DFT results

Compound & Space group & Theory & Remark & Formation energy [eV atom⁻¹] \\
\hline
NbSSe & No. 164 & LDA & doubtful: it includes the strain energy of another functional's geometry & -1.07 \\
ordered Ge$_{0.5}$Si$_{0.5}$O$_{2}$ & No. 31 & LDA & doubtful: it includes the strain energy of another functional's geometry & -2.60 \\
Al$_{6}$Ca$_{4}$O$_{13}$ & No. 217 & r²SCAN & doubtful: it includes the strain energy of another functional's geometry & -3.32 \\
CoPdNi2 & C2/m & PBE & - & 0.05 \\